Simulation summary

formula	space group	case	method	e²qQ/h of ²⁷Al [MHz]	atomic spin population (Voronoi partitioning) [electrons]
wurtzite AlN	P63mc	Hf on Al's site next to Ti on Al's site, charge 0, spin 1, about C1 symmetry, nucleus: Al with 4 N at 1.86 to 1.91 Å, 3.2 Å from the atom with the most spin	DD-PBE0 on HSE06 geometries	3.18	0.009
α-Al2O3	R-3c	Hg on Al's site, charge +1, spin 1, about C3 symmetry, nucleus: Al with 6 O at 1.82 to 1.97 Å, 2.9 Å from the atom with the most spin, mean of 3 alike	r²SCAN on HSE06 geometries	-2.80	-0.004